Cd₂O₆SbY (R3, no. 146) by DD-RSH-CAM -> calculated lowest direct bandgap 4.779 eV